DFT results

* Zr2AgIn [P4/mmm]: WC average volume per atom 20.2 Å³/atom
* Sr2RuZnO6 [C2/m]: WC average volume per atom 12.2 Å³/atom
* Sc4SiO8 [C2/m]: DFT-r2SCAN average volume per atom 11.3 Å³/atom
* InAl3P4 [Pmm2]: DFT-HSE06 average volume per atom 21.7 Å³/atom
* MoNb2Al9 [Fmmm]: DFT-HSE06 average volume per atom 15.4 Å³/atom
* NiCuAg3 [Cm], at 4 GPa: DFT-r2SCAN average volume per atom 14.3 Å³/atom
* LaTaSbO [P4/nmm]: DFT-r2SCAN average volume per atom 21.5 Å³/atom
* Pd7In [I4/mmm]: PET-MAD-S 1.6 (machine-learned potential) average volume per atom 15.4 Å³/atom